DFT results

With HSE06, we obtain for a Ga atom (bonded to 3 O at 1.88 to 2.10 Å and 1 Zn at 2.46 Å; 1.4 Å from the defect's centre; 2.7 Å into the amorphous InGaZnO4 from the interface) at an O vacancy (charge 0; 3.9 Å into the amorphous InGaZnO4 from the interface) in a stack of amorphous Al<sub>2</sub>O<sub>3</sub> film on amorphous InGaZnO<sub>4</sub> (remark: one small model of the interface; includes a wider rearrangement of the stack) a q<sub>IAO</sub>(Ga) in the ground state of 0.40 e.